DFT results

amorphous InGaZnO4 of low density (5.53 g/cm³), O atom (neighbours Ga at 1.83 Å (which has 4 O), Ga at 1.92 Å (4 O), In at 2.06 Å (5 O); 1.38 Å from the defect) at an O vacancy (charge +2; the missing O was bonded to 1 In, 2 Ga and 1 Zn; nearest metals Ga at 2.1 Å, Ga at 2.2 Å, In at 2.5 Å, Zn at 2.8 Å and Ga at 3.7 Å), 1 eV broadening, energy scale calibrated to ZnO's measured peak by r²SCAN with a full core hole (remark: such values missed their lab check; a learned potential made the glass) -> onset of the O K-edge absorption (where the cross-section reaches 0.25 Mb) 532.26 eV, centroid of the O K-edge absorption (over 528 to 548 eV) 539.15 eV, peak energy of the O K-edge absorption (1st of 5 peaks) 533.9 eV, peak energy of the O K-edge absorption (2nd of 5 peaks) 536.7 eV, peak energy of the O K-edge absorption (3rd of 5 peaks) 538.6 eV, peak energy of the O K-edge absorption (4th of 5 peaks) 544.1 eV